Fe8Pt (I4/mmm), neutral Pt-on-Fe antisite (next to 12 Fe and 2 Pt), 27-atom cell; r²SCAN; N(E) within ~0.4 eV of E<sub>F</sub>: 0.553 states/eV per atom; spin polarization near the Fermi level: -54.58 %; net spin magnetic moment per cell: 65.25 μB; largest atomic spin magnetic moment: 2.998 μB
Cr-Ru compound CrRu<sub>5</sub> (Cm, monoclinic); PET-OMat-S (machine-learned potential); formation energy per atom: 0.0 eV per atom
La-Zn-Ga-Al compound La<sub>2</sub>Zn<sub>4</sub>GaAl<sub>3</sub> (P-4m2, tetragonal), neutral Ga-on-Zn antisite defect (site 3 of 3), vs. pure elements, 30 atoms/cell; r²SCAN; energy of formation: -0.2 eV
Ca-Zn compound Ca<sub>3</sub>Zn (Pnma, orthorhombic); vdW-DF-cx (remark: doubtful: it includes the strain energy of another functional's geometry); formation energy per atom: -0.1 eV per atom
niobium vanadium carbide Nb<sub>4</sub>VC<sub>5</sub> (C2/m, monoclinic), (110) slab, 5.9 Å thick film; r²SCAN; N(E) within ~0.2 eV of E<sub>F</sub>: 0.493 states/eV per atom
cadmium mercury selenide CdHg<sub>3</sub>Se<sub>4</sub> (Pmn2<sub>1</sub>, orthorhombic); GGA-PBEsol; formation energy per atom: -0.3 eV per atom
Al<sub>4</sub>N<sub>3</sub>P (Cmc2<sub>1</sub>, orthorhombic); HSE; theoretical maximum gap around the Fermi energy: 2.805 eV; theoretical energy separation between the highest filled and lowest empty states: 2.805 eV
Ag<sub>6</sub>GeSO<sub>8</sub> (I4<sub>1</sub>/amd, tetragonal), Mo atom occupying an Ag lattice site (5-fold site), site fraction 1/12; HSE (remark: doubtful: the moment doesn't fit the electron count, so bands are partly filled on this k-mesh); theoretical energy separation between the highest filled and lowest empty states: 0.000 eV; net spin magnetic moment per cell: 1.75 μB; largest atomic spin magnetic moment: 1.539 μB
AlB<sub>2</sub>PAs<sub>2</sub> (100) surface (Imm2, orthorhombic), 7.0 Å thick film; GGA-PBEsol; E<sub>vac</sub> − E<sub>VBM</sub>: 5.4 eV
Ba-Mg-Au-Zn compound BaMgAuZn (R3m, rhombohedral), (11-20) slab, 7.0 Å thick film; r²SCAN+SOC; electron work function: 3.0 eV
Mn2B (I4/mcm); r²SCAN; N(E) within ~0.2 eV of E<sub>F</sub>: 0.772 states/eV per atom
cobalt manganese sulfide CoMnS<sub>3</sub> (P2<sub>1</sub>/m, monoclinic); WC (remark: doubtful: it includes the strain energy of another functional's geometry); formation energy per atom: -0.6 eV per atom
Mg-Cu-Zn compound Mg<sub>5</sub>CuZn<sub>4</sub> (P4/mmm, tetragonal), neutral vacant Zn site (8-fold site), 40-atom host supercell; GGA-PBEsol; N(E) within ~0.4 eV of E<sub>F</sub>: 0.311 states/eV per atom
Au4Si (I-42m), (110) surface, 12.0 Å film; HSE; electron work function: 4.4 eV
Fe2Pt2PdMn2Ni (C2/m); HSE (remark: doubtful: it includes the strain energy of another functional's geometry); energy relative to the composition-weighted average of Fe<sub>2</sub>Pt<sub>2</sub>PdNi<sub>3</sub> and Fe<sub>2</sub>Pt<sub>2</sub>PdMn<sub>3</sub> in their C2/m forms: -51.79 meV per atom
NbCo (Pnma); vdW-DF; N(E) within ~0.4 eV of E<sub>F</sub>: 0.826 states/eV per atom
Mn-Ru-Co-Sn compound MnRuCoSn (F-43m, cubic); LDA; N(E) within ~0.4 eV of E<sub>F</sub>: 0.767 states/eV per atom; spin polarization near the Fermi level: 67.38 %; largest atomic spin magnetic moment: 2.989 μB
BSi2P (I-42d); GGA-PBEsol; elastic Debye temperature θ<sub>D</sub>: 793.9 K
Au-Zn compound Au<sub>3</sub>Zn (P-6m2, hexagonal), (11-20) slab, 8.7 Å thick film; HSEsol (remark: doubtful: it includes the strain energy of another functional's geometry); surface energy σ: 1.1 J m-2
Ag-Zn-Ga compound Ag<sub>6</sub>ZnGa (P4/mmm, tetragonal), Cd atom occupying a Ga lattice site, site fraction 1/4; GAM (remark: doubtful: it includes the strain energy of another functional's geometry); ΔE<sub>sub</sub>: 0.2 eV
SnW<sub>3</sub>S<sub>4</sub>Se<sub>4</sub> (Pm, monoclinic), neutral Sn-on-W antisite defect (next to 1 S and 5 Se), 24-atom host supercell; r²SCAN; N(E) within ~0.4 eV of E<sub>F</sub>: 0.376 states/eV per atom
La<sub>8</sub>SiGe<sub>7</sub> (Cm, monoclinic); PET-MAD-S 1.6 (machine-learned potential); isotropic shear modulus μ (Hill approximation): 22.67 GPa; E<sub>VRH</sub>: 59.94 GPa; highest Gamma-point phonon wavenumber of the calculated cell: 215.6 cm-1; energy relative to the composition-weighted average of LaGe and LaSi in their Cmcm forms: 3.446 meV per atom; VRH Poisson's ratio: 0.322; longitudinal wave velocity of the polycrystalline aggregate: 3.665 km/s
Pt-Cu-Al compound PtCu<sub>2</sub>Al (C2/m, monoclinic); HSE; N(E) within ~0.4 eV of E<sub>F</sub>: 0.236 states/eV per atom
Ti-Pd-Zn-Al compound TiPdZnAl (F-43m, cubic), neutral Pd-on-Zn antisite defect, vs. pure elements, 32 atoms/cell; HSE (remark: doubtful: it includes the strain energy of another functional's geometry); energy of formation: -1.6 eV
indium aluminum fluoride In<sub>2</sub>AlF<sub>6</sub> (C2/m, monoclinic), (010) slab, 7.2 Å thick film; GGA-PBEsol; surface energy σ: 0.2 J m-2
zirconium nitride Zr<sub>4</sub>N<sub>3</sub> (P-1, triclinic), Hf atom occupying a Zr lattice site (5-fold site), site fraction 1/16; WC; N(E) within ~0.4 eV of E<sub>F</sub>: 0.377 states/eV per atom
TiRu2Al (P4/mmm), (110) surface, 6.4 Å film; LDA; N(E) within ~0.2 eV of E<sub>F</sub>: 0.890 states/eV per atom
barium bismuth phosphide Ba<sub>5</sub>Bi<sub>2</sub>P (P-1, triclinic), Se atom occupying a P lattice site, site fraction 1/4; PET-OMAD-S (machine-learned potential); ΔE<sub>sub</sub>: -1.2 eV
MnCu3Te4 (P-43m); MACE-MPA-0 (machine-learned potential); longitudinal wave velocity of the polycrystalline aggregate: 2.615 km/s; polycrystalline shear wave velocity: 1.493 km/s; elastic Debye temperature θ<sub>D</sub>: 165.5 K
MoIrRh3Ni3 (P-4m2); r²SCAN+rVV10; N(E) within ~0.4 eV of E<sub>F</sub>: 1.354 states/eV per atom
gold indium tin antimonide AuIn<sub>3</sub>SnSb (Pmm2, orthorhombic), Bi atom occupying a Sn lattice site, site fraction 1/4; r²SCAN (remark: doubtful); cell length a: 4.625 Å
Co-Ag-Cu compound Co<sub>5</sub>Ag<sub>2</sub>Cu (P3m1, trigonal), Cd atom occupying an Ag lattice site (next to 6 Ag and 6 Co), 25% Cd substitution; GGA-PBEsol; N(E) within ~0.4 eV of E<sub>F</sub>: 0.890 states/eV per atom; spin polarization near the Fermi level: -58.08 %; net spin magnetic moment per cell: 16.06 μB; largest atomic spin magnetic moment: 1.698 μB